Simulation summary

Crystal  Symmetry  Case  Method  E_f [eV per atom]  expt.
SmMg4Tl5  P4/m  -  r2SCAN meta-GGA  -0.14  -
Ni4 Pd1 Pt1  C2/m  -  DFT (PBEsol)  -0.01  -
BaSi(BO3)2  R-3  -  r2SCAN meta-GGA  -2.88  -
Cu1 O2 Rb2  I4/mmm  -  r2SCAN meta-GGA  -1.12  -
H6 Li1 Mn2 Re1  R-3  -  r2SCAN+rVV10  -0.13  -
Br1 Cu1 Hg1 S1  Pmma  -  r2SCAN+D4  -0.37  -
Ag1 B1 S3  Cc  -  r2SCAN meta-GGA  -0.31  -
NbWC2  Pnma  -  r2SCAN meta-GGA  -0.20  -
Nb1 Rh1 Si1  Pnma  -  DFT (PBEsol)  -0.93  -
tetragonal PdS  -  -  DFT (PBE)  -0.38  formation enthalpy = -75 kJ/mol
Ba1 Re2 Si2  I4/mmm  -  r2SCAN meta-GGA  -0.17  -
Bi2 Li3 Mg1  I-42d  -  r2SCAN meta-GGA  -0.36  -
Sr2PI2  C2/m  -  r2SCAN+rVV10  -1.67  -
La1 Si2 Ti2  I4/mmm  -  DFT (PBE)  -0.66  -
Cr1 F12 Mo3  R-3  -  DFT (PBE)  -2.33  -
La3Sb2Te4  P21/m  no spin  r2SCAN meta-GGA  -1.54  -
Al1 Na1 Ni2 O4  Cmmm  -  r2SCAN+U  -2.05  -
K2IrTa2O9  P-3m1  -  r2SCAN meta-GGA  -2.22  -
Cr2TaWO8  Imm2  -  r2SCAN meta-GGA  -2.55  -
Cu1 S6 Ta1 Ti2  P-31m  -  r2SCAN+rVV10  -1.27  -
F4 O1 Rb2 Tc1  Cmcm  -  r2SCAN meta-GGA  -2.61  -
Zr3Al4C6  R-3m  -  DFT (PBE)  -0.45  -
Fe3 O8 Sr3  C2/m  -  r2SCAN+U+rVV10  -2.35  -
InBiPo3  R3m  -  r2SCAN+rVV10  -0.18  -